Simulation summary

compound, symmetry, system, method, remark, result
single Ti adatom on Ti(0001) with 1.5% in-plane biaxial tension, -, -, DFT (PBEsol), -, "nearest-neighbour distance to Ti at the saddle point for the most facile hop 2.51 Å; elevation above the unadsorbed surface's outermost atom at the activated state of the easiest hop 1.85 Å; abs(μ_spin) on the adatom (Hirshfeld, easiest-hop saddle) 1.09 μB"
"HfO2(001) (monoclinic, clean surface)", -, "F atom (bonded to Hf of the surface) of reacted F2 (split into 2 × F (on Hf)), surface concentration Γ = 0.95 nm⁻²", HSE06 ΔSCF on r2SCAN+rVV10 geometries, "its lab check passed, but had no case like this; the surface is metastable, as it has a lower form; other products may be lower", "F 1s BE (vs. E_vac of the adsorbate-free surface, one-point calibration to experiment) 689.84 eV"
LiF, Fm-3m, "in tension along [111], other stresses relaxed", DFT (r2SCAN), past the first instability in r2SCAN, energy relative to the unstrained structure at 17.5% tensile strain 105.5 meV/atom; energy relative to the unstrained structure at 20% tensile strain 135.5 meV/atom; energy relative to the unstrained structure at 22.5% tensile strain 168.3 meV/atom; energy relative to the unstrained structure at 25% tensile strain 203.8 meV/atom; energy relative to the unstrained structure at 27.5% tensile strain 241.9 meV/atom; energy relative to the unstrained structure at 30% tensile strain 282.2 meV/atom
HfO2/SiO2 on a (001)-oriented silicon substrate, -, O atom (bonded to 2 Si at 1.62 to 1.63 Å with an angle of 139°; 2.9 Å from the defect's centre; 0.7 Å into the amorphous SiO2 from the Si/SiO2 interface at the channel's upper face) at a Si dangling bond (backed by two Si and one O) with added SH (charge 0; at the Si/SiO2 interface at the channel's upper face) in a stack, PBEsol ΔSCF on HSE06 geometries, atoms' shifts narrowly missed their lab check; one small model of the interface, "E_B(O 1s) − mean E_B(O 1s, interior of defect-free a-SiO2 on the upper channel face) -0.55 eV; initial-state part of the O 1s shift relative to the mean line inside the amorphous SiO2 on the channel's upper face without the defect -0.02 eV; final-state (core-hole screening) term of the O 1s binding-energy shift relative to the average line in the amorphous SiO2 on the channel's top face without the defect -0.53 eV"
reaction Ru(PhEt)(chd)* → Ru(PhEt)* + chd* on Ru(0001) precovered with 0.6 PhEt per nm², -, "1.59 nm² cell, PhEt: ethylbenzene, chd: 1,3-cyclohexadiene", RPBE//rev-vdW-DF2, "the barrier may be too high, as the path starts above the reactants' lowest state; further bonds break past the saddle", E_TS relative to the gas-phase reactant 4.94 eV
one Pb atom on free-standing monolayer 1T-PtSe2 with one Se vacancy in the upper face, -, where it lands from above, r2SCAN+rVV10, -, Pb Bader charge 0.78 e; Hirshfeld magnetic moment of Pb 0.14 μB; spin moment of the whole cell (N↑ − N↓) 2 μB; minimum Pb–Pt distance 2.83 Å
α-cristobalite SiO2(101) with 4.9 single silanols per nm², -, "band of the Hf-O stretch of OH bonded to Hf (mixed with the Ti-O stretch of O bonded to C, Hf and Ti; Hf-O stretch of O bonded to Hf and Ti; 2 modes per cell) at the reacting site after the step Hf-O-H* + Ti(OMe)4 → Hf-O-Ti(OMe)3* + MeOH (earlier: HfCl4 binds at O-H and loses Cl as HCl, then H2O replaces the grafted group's Cl with OH, releasing HCl (three times)), 1.6 nm² cell", r2SCAN+rVV10, "not checked against measurements; the product may have lower forms; less sure, as it couples to atoms that were held", IR band intensity per simulation cell (electric field along the surface normal) 6.2 km/mol
fcc Rh(111) / melt-quenched Ti2ON (≈ 10 Å) / fcc Rh(111) trilayer, -, "lowest-energy of 3 small samples, listed bottom to top, close-packed rows parallel, both leads aligned", DFT (PBEsol), the same calculation in r2SCAN missed its lab check; a learned potential made the glass, "lowest unrelaxed work of separation among the cuts 3.88 J/m2; relaxed work of separation at the weakest rigid cut 3.72 J/m2; unrelaxed W_ad, lower Rh/Ti2ON 6.13 J/m2; W_sep (rigid), Ti2ON to upper Rh 5.28 J/m2"